At the MS-B86bl level, orthorhombic HfZrO (hafnium zirconium oxide) in Cmmm shows an average DOS within approximately ±0.4 eV of the Fermi level of 0.499 states/eV per atom. According to PBEsol+DMFT, the neutral titanium vacancy (V_Ti) in cubic TiRuFeGe (titanium ruthenium iron germanide) in F-43m (32-atom simulation cell) has a max. long-lived d moment (PM state) of 0.872 Bohr magnetons and a maximum equal-time d-shell moment of 1.888 Bohr magnetons. At the MACE-MPA-0 (machine-learned potential) level, the (100) surface of FePt4Ni4 in I4/mmm (7.8 Å film) shows a specific surface energy of 2.25 J/m². At the rVV10 level, a bromine dopant on a selenium site (Br_Se) (next to 3 W) in rhombohedral WTaS2Se2 in R3m (substituted fraction x = 1/8) shows a substitution energy of 0.63 eV. At the r2SCAN meta-GGA level, trigonal La3Te2S(10-10) surface in P-3m1 (11.2 Å thick film) shows an average DOS within approximately ±0.2 eV of the Fermi level of 0.801 states/eV per atom. According to PET-OMAD-S+D3(BJ) (machine-learned potential), monoclinic YAgS2 (yttrium silver sulfide) in C2/m has an enthalpy of formation of -1.45 eV/atom. According to DFT (PBEsol), the (10-10) surface of Sc3Pt2Sn3 in P-62m (19.3 Å film) has a specific surface energy of 1.50 J/m². According to r2SCAN meta-GGA, a palladium dopant on a nickel site (Pd_Ni) (site 1 of 3) in hexagonal intermetallic TaNi7 in P-6m2 (substituted fraction x = 1/21) has a substitution energy of -0.10 eV. According to HSE06+D3(BJ), a free-standing 2D crystal of monoclinic HfTiPt2Se8 (hafnium titanium platinum selenide) in C2 (1 monolayer) has a calculated Eg^dir of 1.508 eV. At the mBEEF level, monoclinic strontium pyrovanadate(110) surface in C2/m (17.6 Å thick film) shows an ionization potential (IP) of 6.66 eV. According to PET-OMAD-S (machine-learned potential), tetragonal YCaCuNa2S4 in P-42m has a G_Hill of 15.00 GPa, a Young's modulus (Voigt–Reuss–Hill average) of 41.00 GPa, an ω_max(Γ) of the simulation cell of 345.9 cm⁻¹, a Poisson's ratio from the Hill-averaged bulk and shear moduli of 0.366, a polycrystalline longitudinal sound velocity of 5.087 km s⁻¹ and a polycrystalline shear wave velocity of 2.335 km s⁻¹. At the r2SCAN meta-GGA level, a lead dopant on an indium site (Pb_In) (3-fold site) in rhombohedral indium(I) sulfide in R-3m (substituted fraction x = 1/16) shows an average DOS within approximately ±0.4 eV of the Fermi level of 0.311 states/eV per atom. At the MACE-MPA-0 (machine-learned potential) level, monoclinic Ba2BiNbO6 (barium bismuth niobium oxide) in C2/m shows an enthalpy of formation of -2.59 eV/atom. According to PET-OMat-S (machine-learned potential), Pt substituting for Pd (site 1 of 5) in Pd7Ag5 in Pmm2 (1 in 21) has a substitution energy of 0.10 eV. At the PET-OMat-S (machine-learned potential) level, Hf3CoGa3 in C2/m shows an enthalpy of formation of -0.49 eV/atom. According to MACE-MPA-0 (machine-learned potential), monoclinic Cs4AcY3Te8 (cesium actinium yttrium telluride) in C2/m has an enthalpy of formation of -1.45 eV/atom.